formula; space group; system; functional; remark; formation energy [eV/atom]; measured
Sc4CuAuZnAl; R-3m; 2 + 2 superlattice; r2SCAN; -; -0.50; -
rock salt TeZn; -; -; SG4; -; -0.16; TeZn (zincblende (B3), F-43m): formation enthalpy -120 kJ/mol, or -0.624 eV/atom (298 K)
Cr2Nb5V5; Pmmm; 1 + 1 superlattice; optB86b-vdW; doubtful: it includes the strain energy of another functional's geometry; 0.08; -
Co3IrNbTa; R3m; -; HSE06; doubtful; -0.29; -
CoPtZr4; I422; -; PET-OMat-S (machine-learned potential); -; -0.51; -
AlPtW; P4/nmm; -; PBEsol; -; -0.34; -
SbInO3; R3c; -; LDA; doubtful: it includes the strain energy of another functional's geometry; -1.61; -
InHSe; P-1; -; PET-OMAD-S+D3(BJ) (machine-learned potential); doubtful: it relaxed to a cell whose proportions differ from the given one's by over 8%; -0.26; -
C2MoTaV2; Pm; -; PBEsol; -; -0.49; -
HfMn2As2; I4/mmm; -; PET-OMat-S (machine-learned potential); -; -0.30; -
ZnCN2; R-3m; -; RPA@r2SCAN; -; -0.01; -
Co2GeIr2Si; P4mm; 1 + 1 superlattice; LDA; doubtful: it includes the strain energy of another functional's geometry; -0.25; -